Calculated properties

With r²SCAN+rVV10, we obtain for RbK2UTe4 [P2/m] an electron density-of-states effective mass of 7.8 m_0, a CB effective density of states at 300 K of 5.5e+20 per cm³, an energy difference from the first conduction band to the next with the same spin of 0.04 eV, a valence-band hole effective mass of 1.2 m_0, a mdh* of 1.1 m_0 and an effective density of states in the valence band at 300 K of 2.9e+19 per cm³. With r²SCAN, we obtain for YSc2PtAu2In3 [Amm2] an average imaginary part of the interband relative permittivity (800–2500 nm) of 24. With r²SCAN, we obtain for Ca3AlN3 [P63/m] a r²SCAN bandgap excluding SOC of 1.17 eV. Calculations on orthorhombic YNi(SO4)(OH)3 [Pnma] with r²SCAN+U yield a largest sphere-integrated spin magnetic moment of 1.71 Bohr magnetons, an average spin splitting within 1 eV below the valence band maximum of 0.008 eV, an average spin splitting in the lowest 1 eV of unoccupied states of 0.005 eV and an energy of the lowest competing magnetic order relative to the lowest altermagnetic order of 0.0 meV per magnetic atom. Calculations on Zr2TiNi4As4 [Pm] with r²SCAN yield a number of 4s electrons per arsenic atom in filled states of 1.6, an occupied As 4s band center relative to the Fermi level of -12.20 eV, a number of 4p electrons per arsenic atom in filled states of 3.8 and an occupied As 4p band center relative to the Fermi level of -4.41 eV. With r²SCAN+rVV10, we obtain for BaCu2Sb2Se6 [P-1] an elastic stiffness C44 of 13.0 GPa, an elastic stiffness C55 of 13.4 GPa, an elastic stiffness C66 of 5.0 GPa, an elastic stiffness C14 of 0.4 GPa, an elastic stiffness C15 of 2.8 GPa and an elastic stiffness C16 of 3.1 GPa. With r²SCAN+rVV10, we obtain for Ca2GaBi2 [Cmc21] a ΔHf of -0.69 eV/atom. With r²SCAN+U, we obtain for elpasolite Cs2LiCeBr6 a ΔHf of -2.11 eV/atom.